When orthorhombic SrCaIr₄In₄ (Cmmm) is calculated with DFT (LDA), the DOS within ~0.4 eV of EF is 0.488 states/eV per atom. We ran DFT-r2SCAN on a sheet of Pd2S3 (Pmmn) (1 layer) and found that its ionisation energy is 5.17 eV. When tetragonal La₂Ni₂Ag(101) (P4/mbm) (6.8-Å-thick slab) is calculated with DFT-r2SCAN, the ⟨dNN⟩ is 2.548 Å, the slab thickness d between the centres of the outermost atoms is 6.040 Å and the minimum interatomic distance is 2.353 Å. We ran TPSSh on a neutral Sn interstitial in MgTl2SnTe4 (I-42m) (32-atom cell) and found that its theoretical widest band gap in the vicinity of the Fermi level is 0.533 eV and its theoretical HOMO-LUMO gap is 0.533 eV. When monoclinic CsAuTeSe₂(001) (C2/c) (7.3-Å-thick slab) is calculated with PET-OMat-S (machine-learned potential), the surface energy γ is 0.05 J m-2. When a sheet of 1T-CrTe2 (P-3m1) (3 layers) is calculated with rev-vdW-DF2, the magnetic moment per atom is 0.81 μB per atom. When tetragonal Ba₂MgZn₃Si₄ (P-4m2) is calculated with DFT (LDA), the enthalpy of formation is -0.34 eV atom⁻¹. When V_{Ge}× (site 2 of 2) in 4H-germanium carbide (32-atom supercell) is calculated with AM05 (remark: doubtful), the net spin magnetisation per cell is 0.439 μB and the maximum local spin moment is 0.218 μB.